Within GGA-PBE, an ultrathin sheet of Sb2Te3 (both in-plane lattice constants changed by -1.5%) is found to have an elastic strain energy of 3.591 meV/atom and a mean in-plane stress (σxx + σyy)/2 (negative in compression) of -1.219 N/m.

Within GGA-PBE, calcite-type ScBO3 (+2.4% (0001) biaxial strain) is found to have an elastic strain energy of 11.85 meV/atom and a direction-averaged in-plane stress σip (positive for tension) of 7.844 GPa.

Within GGA-PBE, In4As3Sb (space group Amm2) (-1.5% (001) biaxial strain) is found to have an elastic strain energy of 2.929 meV/atom and a direction-averaged in-plane stress σip (positive for tension) of -1.022 GPa.

GaPN2O (space group Cm) (-3% (001) biaxial strain) was studied in GGA-PBEsol, where its elastic strain energy equals 23.43 meV/atom and its direction-averaged in-plane stress σip (positive for tension) equals -10.46 GPa.

Ca3In2As4 (space group Pnnm) (+3% (010) biaxial strain) was studied in MACE-MPA-0 (machine-learned potential), where its elastic strain energy equals 11.22 meV/atom and its direction-averaged in-plane stress σip (positive for tension) equals 2.121 GPa.

Within MEAM (force field), alpha-Ti (+1.5% biaxial (0001) strain at constant perpendicular cell length) is found to have an elastic strain energy of 5.930 meV/atom and a direction-averaged in-plane stress σip (positive for tension) of 3.468 GPa.

macedonite (PbTiO3) (-1% (001) biaxial strain) was studied in PET-OMat-S (machine-learned potential) (remark: doubtful: it relaxed to a cell whose proportions differ from the given one's by over 8%), where its elastic strain energy equals 1.463 meV/atom and its direction-averaged in-plane stress σip (positive for tension) equals -1.675 GPa.

Ru3Rh2Al5 (space group P4/mmm) (+1% (100) biaxial strain) was studied in GGA-PBE (remark: doubtful: it includes the strain energy of another functional's geometry), where its elastic strain energy equals -3.930 meV/atom.

Within MACE-MPA-0+D3(BJ) (machine-learned potential), Zn6S3SeTe2 (space group P3m1) (-0.8% (0001) biaxial strain) is found to have an elastic strain energy of 1.025 meV/atom and a direction-averaged in-plane stress σip (positive for tension) of -0.913 GPa.

Within SevenNet-l3i5 (machine-learned potential), GeSn3Si2N8 (space group C2) (+0.75% (001) biaxial strain) is found to have an elastic strain energy of 1.269 meV/atom and a direction-averaged in-plane stress σip (positive for tension) of 2.098 GPa.

Ga3AlSb4 (space group Amm2) (ε_[010] = -1%, uniaxial) was studied in GGA-PBE, where its elastic strain energy equals 0.643 meV/atom and its applied uniaxial stress (σ > 0 for tension) equals -0.679 GPa.

Pb2HfTiO6 (space group P4mm) (ε_[001] = -0.5%, uniaxial) was studied in MACE-MPA-0+D3(BJ) (machine-learned potential), where its elastic strain energy equals 0.106 meV/atom and its applied uniaxial stress (σ > 0 for tension) equals -0.524 GPa.